When the reaction N-H* + SiMe2(C2H4CF3)(NMe2) → N-SiMe2(C2H4CF3)* + HNMe2 (SiMe2(C2H4CF3)(NMe2) = (dimethylamino)dimethyl(3,3,3-trifluoropropyl)silane) on amorphous Si3N4 with 4.3 NH2 and 4.3 NH per 100 Å² of surface (A = 1.16 nm² per cell) is calculated with r2SCAN+rVV10 (remark: its edge-sharing tetrahedra may be unusually reactive; one patch of a glass that a learned potential made; the slab has a lower form), the final-state (FS) bond length of the new Si–N bond is 1.73 Å.
When the reaction O-SiH3* + NH3 → O-SiH2(NH2)* + H2 (co-reactant's ligand exchange; following O-H* + SiH3(NiPr2) → O-SiH3* + HNiPr2; the grafted Si is bonded to one O of the surface) on SiO2(101) surface (α-cristobalite) bearing 4.9 OH/nm² as single silanols (A = 1.63 nm² per surface cell) is calculated with r2SCAN+rVV10, the formed Si-N bond length in the final state (FS) is 1.73 Å and the formed H-O bond length in the final state (FS) is 0.99 Å.